DFT results

We ran r²SCAN on the Al_Ga–v_Ga center in monoclinic gallium oxide (charge -3, on the Ga site with 4 O at 1.84 to 1.87 Å, atom: O with 1 Al at 1.87 Å and 2 Ga at 1.91 Å, 1.8 Å from the defect) and found that its QTAIM atomic charge of O in the ground state is -1.40 e and its O Bader charge variation ΔQ with respect to the perfect lattice is -0.10 e.
When the ligand transfer F* + HCl → Cl* + HF, which hands Cl to a top Zr atom (originally bonded to 5 F and 3 O) on fluorinated m-ZrO2(-111) with 18.0 F/nm² (periodic surface cell, 1.33 nm² in area) is calculated with HSE06-D3(BJ)//r2SCAN+rVV10 (remark: not checked against measurements; the starting site has a lower form; the surface is metastable, as it has a lower form), the ΔE_ads before reaction (negative if bound) is -0.39 eV.
When the splitting of the Ge-Ge bond by HF under aqueous conditions in the Ge(GeH3)(OH)2-GeH3 cluster representing germanium (with 3 extra explicit water molecules and 1 M etchant, via a direct route with no adduct, other than the lowest route identified) is calculated with ωB97M-V/SMD//B3LYP-D4 (remark: this method missed its lab check; ωB97M-V's barriers for Ge and SiGe are far above those from measured etch rates), the free energy of activation ΔG_act (25 °C, max. rise from reactants or any prior minimum) is 134.9 kJ mol⁻¹.
We ran rev-vdW-DF2 on NH/Mo5Si3(110) (Si-terminated) and found that its d(N_ads–Si_surf), shortest is 1.81 Å, its d(N_ads–Mo_surf), shortest is 2.13 Å and its adsorbate N–H bond length is 1.02 Å.
When layered hexagonal (held flat) Ga0.75Sc0.25N with La on 12.5% of the cation sites (stress-free, one quasi-random Ga30Sc12La6N48 cell) is calculated with PBEsol (remark: not checked against measurements), the lattice parameter a is 3.532 Å and the c-axis length is 4.710 Å.
We ran ωB97M-V//ωB97X-D3(BJ) on the gas-phase dissociative electron attachment e⁻ + AsMe2Ph → AsMe2⁻ + Ph (remark: not checked against measurements) and found that its thermochemical threshold Eth(0 K) is 2.58 eV.
We ran r2SCAN+rVV10//rev-vdW-DF2 on Si3H8 adsorbed on Co/Si-terminated CoSi(100) (remark: the same calculation in rev-vdW-DF2 missed its lab check; an adsorbate has partly split; some starts fell apart, so it may be short-lived; the slab's lower magnetic state isn't used) and found that its adsorption energy E_ads (negative = bound) is -4.01 eV and its formation energy (reference species: SiH4(g), H2(g)) is -3.82 eV.
When the NH(a) → H(a) + N(a) dissociation step on the Ru(0001) facet is calculated with optB88-vdW//rev-vdW-DF2 (remark: not checked against measurements), the energy change of the surface reaction, each species adsorbed on its own is -0.13 eV.
We ran scalar-relativistic r2SCAN on an isolated system of one neutral hydrogen atom and one neutral arsenic atom (positive sign corresponds to δ+ on As, lowest electronic state obtained) and found that its electric dipole moment at an internuclear distance of 1.2 Å is -0.67 D and its electric dipole moment at an internuclear distance of 1.3 Å is -0.51 D.
When NH3 adsorbed on GaN(0001), with OH on three in four of the top Ga atoms and H2O on the rest (coverage 0.95 per nm², intact) is calculated with r2SCAN+rVV10 (remark: the slab has an unscreened polarization field; the surface is metastable, as it has a lower form; at best metastable, as a reacted form is lower in r2SCAN+rVV10), the surface distortion energy is 0.21 eV, the adsorbate strain energy (distortion/interaction analysis) is 0.01 eV, the adsorbate-surface interaction energy relative to the deformed fragments is -0.82 eV, the non-local dispersion part of the adsorption energy is -0.12 eV, the adsorption ΔZPE is 0.10 eV and the highest harmonic wavenumber of the adsorbate is 3593 cm⁻¹.
We ran HSE06 on r2SCAN+rVV10 geometries on a slab model of the orthorhombic Pca21 HfO2 (011) surface (free-standing, 8 cation layers) (polarization along c, NH substituted for O on both surfaces, 1 per surface per 37 Å² cell) (remark: not checked against measurements; includes the effect of the field from its faces' net charge; it may have no barrier to the lower form; rough, as the bare film leaves this phase; only metastable) and found that its formation energy per NH replacing one O of the pristine slab, using NH3 and producing H2O (negative if favorable) is 1.923 eV.
When the abstraction TiI4(g) + H(g) → TiI3(g) + HI(g) is calculated with PBE0-D3(BJ)//ωB97X-D3(BJ) (remark: the same calculation in ωB97M-V missed its lab check on transition metals' reaction enthalpies), the enthalpy change from reactants to products at 298 K is -63.4 kJ mol⁻¹.